Crystal; Case; Method; Remark; Coverage-averaged reaction energy, 0 → this coverage [eV]; Incremental reaction energy, averaged from 8.9 per nm² up to this coverage [eV]
initially bare Al(110), after adsorbing 13.3 S per nm²; reaction 1/2 S2(g) → S(surface), 0.90 nm² cell; RPBE//r²SCAN+rVV10; "r2SCAN+rVV10 missed its lab check; a rebuilt layer, which a real surface needn't reach"; -2.19; -2.29